At the PBEsol on rescaled r2SCAN geometries level, cleavage through a sheet of Fe on Mo sites in the (001) plane of MoSi2 (space group I4/mmm) (C11b structure, 2.44 Fe per nm² or 1 per 4 primitive cells of the plane, neutral cell, cut between atomic planes 1.33 Å apart, with Si outermost on both sides) (remark: not checked against measurements) shows a segregation energy per Fe atom from the bulk to the relaxed fracture surface (negative for an embrittler) of -1.19 eV, a relative change in relaxed W_sep vs. the pure crystal of -8.9 % and an energy per unit cross-sectional area to cleave into two relaxed surfaces of 4.81 J/m².